Simulation summary

| Formula | Method | Remark | Shortest bond from adsorbate F to surface Hf [Å] | Shortest bond from adsorbate Si to surface Si [Å] | Shortest bond from adsorbate Si to surface Hf [Å] | F-Si bond length within the adsorbate [Å] |
|---|---|---|---|---|---|---|
| SiF adsorbed on Si-terminated HfSi(210) (axes b < c < a) | rev-vdW-DF2 | some starts fell apart, so it may be short-lived | 2.15 | 2.41 | 2.74 | 1.85 |